DFT results

Cl substituting for Ti at the (011) twin boundary in C54 TiSi2 (0.88 solute atoms per nm², with a the shortest axis and c the longest) was studied in r²SCAN (remark: not checked against measurements), where its E_seg at the most stable site vs. the same site type in bulk TiSi2 (negative if bound) equals -1.19 eV.